Simulation summary

formula & functional & remark & result \\
\hline
WC(41-51) twin GB (WC prototype) & r2SCAN & not checked against measurements & Griffith work of fracture to the crystal's plain, relaxed surfaces 4.45 J/m2; perfect-crystal cleavage energy for the planes of the boundary 8.34 J/m2 \\
Σ21 (111) twist grain boundary in rock-salt MgO & r2SCAN & not checked against measurements & Griffith work of fracture to the crystal's plain, relaxed surfaces 10.04 J/m2; perfect-crystal cleavage energy for the planes of the boundary 11.49 J/m2 \\
Σ7 (41-50)[0001] symmetric tilt grain boundary in hcp Zr & r2SCAN & not checked against measurements; r2SCAN puts another bulk phase lower; a lower structure may exist; may depend on the cell's size; the boundary is a wide layer & Griffith work of fracture to the crystal's plain, relaxed surfaces 3.20 J/m2 \\
(40-43) twin grain boundary in WC-structure MoP & r2SCAN & not checked against measurements & Griffith work of fracture to the crystal's plain, relaxed surfaces 2.60 J/m2; perfect-crystal cleavage energy for the planes of the boundary 4.35 J/m2 \\
(411) twin boundary in β-tin & r2SCAN & not checked against measurements; r2SCAN puts another bulk phase lower & Griffith work of fracture to the crystal's plain, relaxed surfaces 0.80 J/m2 \\
the Σ5 (001) twist grain boundary in rock-salt HfN & r2SCAN & not checked against measurements & Griffith work of fracture to the crystal's plain, relaxed surfaces 1.29 J/m2; perfect-crystal cleavage energy for the planes of the boundary 3.34 J/m2 \\
Σ41 (910)[001] symmetric tilt grain boundary in fcc Ir & r2SCAN & not checked against measurements & Griffith work of fracture to the crystal's plain, relaxed surfaces 4.68 J/m2; perfect-crystal cleavage energy for the planes of the boundary 6.52 J/m2 \\
Σ19(532)[-111] symmetric tilt GB in bcc Fe & r2SCAN & not checked against measurements; r2SCAN probably overstates its magnetism; may depend on the cell's size & Griffith work of fracture to the crystal's plain, relaxed surfaces 4.18 J/m2 \\
Σ21 (111) twist grain boundary in fcc Au & r2SCAN & not checked against measurements & Griffith work of fracture to the crystal's plain, relaxed surfaces 1.60 J/m2; perfect-crystal cleavage energy for the planes of the boundary 1.76 J/m2 \\
the Σ83 (119)[1-10] symmetric tilt grain boundary in fluorite NiSi2 & r2SCAN & not checked against measurements & Griffith work of fracture to the crystal's plain, relaxed surfaces 2.45 J/m2; perfect-crystal cleavage energy for the planes of the boundary 3.35 J/m2 \\
the (11-21)[1-100] symmetric tilt grain boundary in AlB2-type TiB2 & r2SCAN & not checked against measurements & Griffith work of fracture to the crystal's plain, relaxed surfaces 5.34 J/m2; perfect-crystal cleavage energy for the planes of the boundary 8.10 J/m2 \\
(11-28) twin grain boundary in WC-structure TaN & r2SCAN & not checked against measurements & Griffith work of fracture to the crystal's plain, relaxed surfaces 5.05 J/m2; perfect-crystal cleavage energy for the planes of the boundary 7.81 J/m2 \\
(21-33) twin boundary in A3 Os & r2SCAN & not checked against measurements & Griffith work of fracture to the crystal's plain, relaxed surfaces 5.67 J/m2; perfect-crystal cleavage energy for the planes of the boundary 8.07 J/m2 \\
Σ3 [1-10] asymmetric tilt grain boundary with (33-1)/(1 1 13) boundary planes in fcc Rh & r2SCAN & not checked against measurements & Griffith work of fracture to the crystal's plain, relaxed surfaces 4.17 J/m2; perfect-crystal cleavage energy for the planes of the boundary 5.28 J/m2 \\
Σ19 (331)[1-10] symmetric tilt grain boundary in rock-salt ZrN & r2SCAN & not checked against measurements & Griffith work of fracture to the crystal's plain, relaxed surfaces 3.09 J/m2; perfect-crystal cleavage energy for the planes of the boundary 5.28 J/m2 \\
Σ5 (740)_1/(810)_2 ATGB (rotation axis [001]) in FCC Al & r2SCAN & not checked against measurements & Griffith work of fracture to the crystal's plain, relaxed surfaces 1.60 J/m2; perfect-crystal cleavage energy for the planes of the boundary 2.27 J/m2 \\
Σ83 (735)[11-2] symmetric tilt grain boundary in diamond-cubic C & r2SCAN & not checked against measurements & Griffith work of fracture to the crystal's plain, relaxed surfaces 7.20 J/m2; perfect-crystal cleavage energy for the planes of the boundary 11.72 J/m2 \\
symmetric [010] tilt grain boundary on the (102) plane in rutile SnO₂ & r2SCAN & not checked against measurements & Griffith work of fracture to the crystal's plain, relaxed surfaces 3.46 J/m2; perfect-crystal cleavage energy for the planes of the boundary 4.93 J/m2 \\
Σ9 (771)/(-5-57)[1-10] asymmetric tilt grain boundary in diamond-cubic Si & r2SCAN & not checked against measurements; a lower structure may exist; may depend on the cell's size & Griffith work of fracture to the crystal's plain, relaxed surfaces 2.74 J/m2 \\
Σ49 (853)[-111] symmetric tilt grain boundary in bcc Ta & r2SCAN & not checked against measurements & Griffith work of fracture to the crystal's plain, relaxed surfaces 4.62 J/m2; perfect-crystal cleavage energy for the planes of the boundary 5.72 J/m2 \\
symmetric [010] tilt grain boundary on the (301) plane in rutile TiO₂ & r2SCAN & not checked against measurements; may depend on the cell's size & Griffith work of fracture to the crystal's plain, relaxed surfaces 2.15 J/m2 \\
(50-52)/(50-52) symmetric tilt interface with common [1-210] axis between two grains of hcp Ru & r2SCAN & not checked against measurements & Griffith work of fracture to the crystal's plain, relaxed surfaces 4.87 J/m2; perfect-crystal cleavage energy for the planes of the boundary 6.56 J/m2 \\
(021) twin interface in monoclinic HfO₂ & r2SCAN & not checked against measurements & Griffith work of fracture to the crystal's plain, relaxed surfaces 3.03 J/m2; perfect-crystal cleavage energy for the planes of the boundary 4.30 J/m2 \\
the Σ97 (5 5 12)[1-10] symmetric tilt grain boundary in bcc W & r2SCAN & not checked against measurements & Griffith work of fracture to the crystal's plain, relaxed surfaces 5.61 J/m2; perfect-crystal cleavage energy for the planes of the boundary 7.76 J/m2 \\
rock-salt TiN Σ17 (334)[1-10] symmetric tilt grain boundary & r2SCAN & not checked against measurements & Griffith work of fracture to the crystal's plain, relaxed surfaces 4.35 J/m2; perfect-crystal cleavage energy for the planes of the boundary 6.64 J/m2 \\
Σ39 (752)[-111] symmetric tilt grain boundary in bcc Nb & r2SCAN & not checked against measurements & Griffith work of fracture to the crystal's plain, relaxed surfaces 3.73 J/m2; perfect-crystal cleavage energy for the planes of the boundary 4.82 J/m2 \\
Σ79 (10 7 3)[-111] symmetric tilt grain boundary in bcc Mo & r2SCAN & not checked against measurements & Griffith work of fracture to the crystal's plain, relaxed surfaces 4.38 J/m2; perfect-crystal cleavage energy for the planes of the boundary 6.49 J/m2 \\
fcc silver bicrystal with a Σ3 (112) symmetric tilt boundary, common axis [1-10] & r2SCAN & not checked against measurements; a lower structure may exist; may depend on the cell's size & Griffith work of fracture to the crystal's plain, relaxed surfaces 1.71 J/m2 \\
(11-23) twin boundary in corundum Al2O3 & r2SCAN & not checked against measurements & Griffith work of fracture to the crystal's plain, relaxed surfaces 2.76 J/m2; perfect-crystal cleavage energy for the planes of the boundary 4.32 J/m2 \\
Σ13 (001) twist grain boundary in fcc Cu & r2SCAN & not checked against measurements & Griffith work of fracture to the crystal's plain, relaxed surfaces 2.77 J/m2; perfect-crystal cleavage energy for the planes of the boundary 3.52 J/m2 \\
(31-44) twin boundary in A3 Hf & r2SCAN & not checked against measurements; may depend on the cell's size & Griffith work of fracture to the crystal's plain, relaxed surfaces 3.17 J/m2 \\
Σ5 (210)[001] symmetric tilt grain boundary in rock-salt TaC & r2SCAN & not checked against measurements & Griffith work of fracture to the crystal's plain, relaxed surfaces 3.35 J/m2; perfect-crystal cleavage energy for the planes of the boundary 5.16 J/m2 \\